{"compound": "Ca2AsP7", "space_group": "P1, #1", "method": "PET-OMAD-S (machine-learned potential)", "K0 [GPa]": 48}
{"compound": "Ca3SrK2Rb2Sb4", "space_group": "Fmm2, #42", "method": "PET-OMat-S (machine-learned potential)", "K0 [GPa]": 17}